Calculated properties

Q: What does DFT (PBEsol) give for a perovskite SrTiO3/SrHfO3 (110) superlattice (1 cation planes alternating with 1, P21 cell under zero external stress) (remark: not checked against measurements)?
A: The ω_min of the optical phonons at Γ (40-atom cell, nonanalytic term excluded) is 61 cm-1 and the maximum optical phonon frequency at Γ (40-atom cell, LO–TO splitting neglected) is 826 cm-1.

Q: What does DFT (PBEsol) give for perovskite-type PbTiO3 (space group P4mm, zero stress) (remark: not checked against measurements; functionals give different forms of the perovskite cell)?
A: The ω_min of the optical phonons at Γ (20-atom cell, nonanalytic term excluded) is 51 cm-1 and the maximum optical phonon frequency at Γ (20-atom cell, LO–TO splitting neglected) is 833 cm-1.

Task: estimate the DFT (PBEsol) result for TiO2 (rutile) (C2 phase, (111) film, biaxial strain of +2%) (remark: not checked against measurements; functionals give different space groups).
Answer: ω_min of the optical phonons at Γ (24-atom cell, nonanalytic term excluded) 32 cm-1 and maximum optical phonon frequency at Γ (24-atom cell, LO–TO splitting neglected) 775 cm-1

Task: estimate the DFT (PBEsol) result for perovskite-type SrZrO3 ((001)-oriented film under -3% biaxial strain, space group P21/m) (remark: not checked against measurements).
Answer: ω_min of the optical phonons at Γ (20-atom cell, nonanalytic term excluded) 73 cm-1 and maximum optical phonon frequency at Γ (20-atom cell, LO–TO splitting neglected) 816 cm-1

Q: What does DFT (PBEsol) give for a rutile-based superlattice of TiO2 and GeO2 layered parallel to the (100) plane (3 + 3 cation planes per period, cell relaxed to zero stress, P2/m) (remark: not checked against measurements)?
A: The ω_min of the optical phonons at Γ (36-atom cell, nonanalytic term excluded) is 72 cm-1 and the maximum optical phonon frequency at Γ (36-atom cell, LO–TO splitting neglected) is 802 cm-1.

Q: What does DFT (PBEsol) give for anatase TiO2 with 2 Bi for Ti and 1 O vacancy in 12 formula units (lowest arrangement found, stress-free, space group P1) (remark: not checked against measurements; the anatase cell is partly reconstructed)?
A: The ω_min of the optical phonons at Γ (35-atom cell, nonanalytic term excluded) is 61 cm-1 and the maximum optical phonon frequency at Γ (35-atom cell, LO–TO splitting neglected) is 859 cm-1.

Q: What does DFT (PBEsol) give for a (100) superlattice of anatase TiO2 and ZrO2 (2 and 1 cation planes in turn, stress-free, space group C2/m) (remark: not checked against measurements)?
A: The ω_min of the optical phonons at Γ (36-atom cell, nonanalytic term excluded) is 60 cm-1 and the maximum optical phonon frequency at Γ (36-atom cell, LO–TO splitting neglected) is 845 cm-1.

Q: What does DFT (PBEsol) give for perovskite-type BaZrO3 ((001)-oriented film under -3% biaxial strain, space group I4/mcm) (remark: not checked against measurements)?
A: The ω_min of the optical phonons at Γ (20-atom cell, nonanalytic term excluded) is 84 cm-1 and the maximum optical phonon frequency at Γ (20-atom cell, LO–TO splitting neglected) is 818 cm-1.

Task: estimate the DFT (PBEsol) result for Hf-substituted perovskite SrTiO3 (1 Hf on Ti sites per 8 formula units) (stress-free, space group R3) (remark: not checked against measurements).
Answer: ω_min of the optical phonons at Γ (40-atom cell, nonanalytic term excluded) 58 cm-1 and maximum optical phonon frequency at Γ (40-atom cell, LO–TO splitting neglected) 837 cm-1

Task: estimate the DFT (PBEsol) result for TiO2 in the anatase structure with Ti-site substitution of 1 Sn per 8 f.u. ((001)-oriented film under 0% biaxial strain, space group P-42m) (remark: not checked against measurements).
Answer: ω_min of the optical phonons at Γ (24-atom cell, nonanalytic term excluded) 62 cm-1 and maximum optical phonon frequency at Γ (24-atom cell, LO–TO splitting neglected) 804 cm-1

Q: What does DFT (PBEsol) give for perovskite SrTiO3 with 1 In for Ti and 1 Ta for Ti in 4 formula units (lowest arrangement found, stress-free, space group P1) (remark: not checked against measurements)?
A: The ω_min of the optical phonons at Γ (20-atom cell, nonanalytic term excluded) is 36 cm-1 and the maximum optical phonon frequency at Γ (20-atom cell, LO–TO splitting neglected) is 824 cm-1.

Task: estimate the DFT (PBEsol) result for anatase-phase TiO2 in which 4 In and 4 Ta replace Ti atoms in a cell of 8 formula units (most stable of the configurations tested, unstressed P2/c structure) (remark: not checked against measurements).
Answer: ω_min of the optical phonons at Γ (24-atom cell, nonanalytic term excluded) 36 cm-1 and maximum optical phonon frequency at Γ (24-atom cell, LO–TO splitting neglected) 807 cm-1